Computed values

Calculations on one impact of a neutral 25 eV Ar atom on fluorinated monoclinic HfO2(-111), with 18.3 F per nm², after adding 3.1 HF per nm² (impinging normally, impact parameters 1.60 Å (F, 2.5 Å below the top) and 0.76 Å (F, 3.6 Å below the top), slab 0 K) with r2SCAN molecular dynamics (remark: the total energy wasn't well conserved; one trajectory, not a mean) yield a greatest recoil energy of any of the slab's O atoms of 3.03 eV, a greatest recoil energy of any of the slab's Hf atoms of 1.09 eV, a greatest recoil energy of any of the slab's F atoms of 13.66 eV and a greatest recoil energy of any of the slab's H atoms of 0.38 eV.